crystal; system; theory; avg. d(Ce–O_carboxyl) [Å]; d_av(Ce–N_amine) [Å]; mean Ce–OH(alcohol) bond length [Å]; average cerium–water bond length [Å]; number of hydrogen bonds accepted from the solute by outer-shell water molecules; H-bond count with outer waters (solute as acceptor)
aqueous [Ce(C3H6NO3)(H2O)6]²⁺ ion; "capped square antiprismatic, doublet, ligand bound by 1 alcohol OH, 1 amine N and 1 carboxyl O, protonated at coordinated alcohol O; ligand, in any protonation state: L-serinate"; B3LYP-D4/C-PCM with 12 explicit outer waters; 2.525; 2.673; 2.685; 2.623; 12; 5